Computed values

G₀W₀@r2SCAN run on orthorhombic GeS2 finished: electron energy at the onset of rapid impact ionization from G0W0 = 7.32 eV, calculated G0W0 band gap used for the impact ionization rates = 4.15 eV, hole energy at the onset of rapid impact ionization from G₀W₀ = 5.7 eV, G0W0 electron lifetime at 15 eV above the CBM = 0.74 fs; vs experimental value: GeS2 (phase not stated): band gap 3.4 eV